When SrY2Rh9 (space group R-3m) is calculated with DFT (r2SCAN), the permittivity at 633 nm (ε1) is -14 and the permittivity at 633 nm (ε2) is 29.

We ran DFT (r2SCAN) on Ba2Pd6AuP (space group #12) and found that its permittivity at 633 nm (ε1) is 2.5 and its permittivity at 633 nm (ε2) is 19.

When Th2IrI2 (space group C2/m) is calculated with r2SCAN+rVV10, the permittivity at 633 nm (ε1) is 7.8 and the permittivity at 633 nm (ε2) is 4.2.

We ran DFT (r2SCAN) on CaIrAlSi2 (space group #119) and found that its permittivity at 633 nm (ε1) is 7.7 and its permittivity at 633 nm (ε2) is 21.

We ran DFT (r2SCAN) on YbNi2H6 (space group #191) and found that its permittivity at 633 nm (ε1) is 2.0 and its permittivity at 633 nm (ε2) is 4.1.

When Y2IrIn8 (space group #123) is calculated with DFT (r2SCAN), the permittivity at 633 nm (ε1) is -3.9 and the permittivity at 633 nm (ε2) is 26.

When Ca2Pt2Al3Sn (space group #8) is calculated with DFT (r2SCAN), the permittivity at 633 nm (ε1) is 1.4 and the permittivity at 633 nm (ε2) is 14.

When Sr2MgIn2 (space group #12) is calculated with DFT (r2SCAN), the permittivity at 633 nm (ε1) is -6.0 and the permittivity at 633 nm (ε2) is 15.

When CaPt2Al (space group Pmmn) is calculated with DFT (r2SCAN), the permittivity at 633 nm (ε1) is -5.7 and the permittivity at 633 nm (ε2) is 14.

When ScNi3Al2 (space group P6/mmm) is calculated with DFT (r2SCAN), the permittivity at 633 nm (ε1) is -5.3 and the permittivity at 633 nm (ε2) is 13.

We ran DFT (r2SCAN) on La2PtAu3Sn4 (space group #115) and found that its permittivity at 633 nm (ε1) is -2.6 and its permittivity at 633 nm (ε2) is 19.

We ran r2SCAN+rVV10 on SiSe2F5 (space group C2/m) and found that its permittivity at 633 nm (ε1) is 3.5 and its permittivity at 633 nm (ε2) is 0.04.